Computed values

Si dangling bond backed by N_2O, with added Cl, in the interface region of Si2N2O on a Si(001) substrate, 3.4 Å into the amorphous Si2N2O from interface 2
functional: HSE
remark: one site in one model; the site was built around H, so may be tight; a lower structure may be missing; not checked against measurements
energy required to remove the Cl atom to a free neutral atom at fixed defect charge 0: 2.47 eV
energy required to remove Cl as a free atom with EF at the top of the Si valence band: 0.68 eV
binding energy relative to an isolated Cl atom with the Fermi level at Si midgap (positive = bound): 1.24 eV
dissociation energy to release a free Cl atom with the Fermi level at the CBM of Si (positive if bound): 1.81 eV

Si (Fd-3m) with Zn on 0.781% of the Si sites (3.9×10²⁰ cm⁻³), periodic array of neutral dopants, at the undoped r2SCAN lattice, no spin-orbit coupling
functional: r²SCAN
remark: not checked against measurements; its carriers are neither clearly free nor bound
host-core-aligned shift of the conduction band minimum (CBM) with doping: 0.042 eV
CBM spectral weight: 99 %
Zn contribution to the conduction band minimum: 0.5 %